Crystal & System & Theory & Relaxation volume (charge -1, Fermi level at the valence band top) [Å³] & Relaxation volume (charge -1, Fermi level at the conduction band bottom) [Å³] & Slope of the formation energy with tensile biaxial strain in the (001) plane (charge -1, Fermi level at the valence band top) [meV/%] & Slope of the formation energy with tensile strain under uniaxial stress along [110] (charge -1, Fermi level at the valence band top) [meV/%] \\
\hline
diamond (C) & point defect Y_C, in its lowest form at each charge & r2SCAN & 17.7 & 16.9 & -891 & -440 \\